DFT results

At the r2SCAN+rVV10 level, Ba2HgTaO6 (#148) shows a density of 8.44 g/cc, a crystal binding energy relative to isolated atoms of 5.59 eV/atom and a density of states at the Fermi energy of 0.33 per eV per atom. At the vdW-DF-cx level, Sn2MoS2 (#38) shows a density of 6.17 g/cc, an energy above the convex hull of competing phases of 81 meV/atom and a density of states at the Fermi energy of 0.36 per eV per atom. At the r2SCAN+rVV10 level, Co3Al2Ge (#164) shows a density of 7.40 g/cc, an energy above the convex hull of competing phases of 26 meV/atom, a crystal binding energy relative to isolated atoms of 4.79 eV/atom and a density of states at the Fermi energy of 0.32 per eV per atom. According to r2SCAN, ReSiB3As4 (P3m1) has a density of 6.75 g/cc, an energy above the convex hull of competing phases of 151 meV/atom and a crystal binding energy relative to isolated atoms of 4.76 eV/atom. According to r2SCAN+rVV10, InSi2P (#58) has a density of 3.72 g/cc and a crystal binding energy relative to isolated atoms of 4.08 eV/atom. At the r2SCAN level, half-Heusler ScNiSb shows a density of 6.67 g/cc, an energy above the convex hull of competing phases of -239 meV/atom and a crystal binding energy relative to isolated atoms of 4.73 eV/atom. At the r2SCAN level, ThSi2 (#191) shows a density of 7.81 g/cc, a crystal binding energy relative to isolated atoms of 5.71 eV/atom and a density of states at the Fermi energy of 0.428 per eV per atom. In experiments on it, the density is 7.78 g/cm³ (β, hexagonal, theoretical (X-ray) density). According to r2SCAN, LiRu7Rh4 (P3m1) has a density of 11.48 g/cc, an energy above the convex hull of competing phases of 37 meV/atom, a crystal binding energy relative to isolated atoms of 5.63 eV/atom and a density of states at the Fermi energy of 0.94 per eV per atom. According to r2SCAN, Hf2CO (#166) has a density of 13.09 g/cc, an energy above the convex hull of competing phases of 118 meV/atom, a crystal binding energy relative to isolated atoms of 7.68 eV/atom and a density of states at the Fermi energy of 0.22 per eV per atom. According to r2SCAN+rVV10, CsZnScS3 (#62) has a density of 3.68 g/cc, an energy above the convex hull of competing phases of 33 meV/atom and a crystal binding energy relative to isolated atoms of 4.31 eV/atom. At the r2SCAN level, KCuHgSiTe4 (#144) shows a density of 5.46 g/cc, an energy above the convex hull of competing phases of 28 meV/atom and a crystal binding energy relative to isolated atoms of 2.75 eV/atom. According to r2SCAN, Li2Al2Ta2O9 (#165) has a density of 6.54 g/cc, an energy above the convex hull of competing phases of 85 meV/atom and a crystal binding energy relative to isolated atoms of 6.42 eV/atom. At the r2SCAN level, VTc6Ge (#187) shows a density of 10.50 g/cc, an energy above the convex hull of competing phases of 212 meV/atom, a crystal binding energy relative to isolated atoms of 5.73 eV/atom and a density of states at the Fermi energy of 1.10 per eV per atom. According to r2SCAN, YBiO3 (#161) has a density of 7.22 g/cc, an energy above the convex hull of competing phases of 65 meV/atom and a crystal binding energy relative to isolated atoms of 5.52 eV/atom. According to r2SCAN, RbMo3Te3 (#176) has a density of 6.24 g/cc and a crystal binding energy relative to isolated atoms of 4.09 eV/atom. At the r2SCAN+rVV10 level, CrTeSe (#156) shows a density of 6.13 g/cc, an energy above the convex hull of competing phases of 76 meV/atom, a crystal binding energy relative to isolated atoms of 3.48 eV/atom and a density of states at the Fermi energy of 0.43 per eV per atom.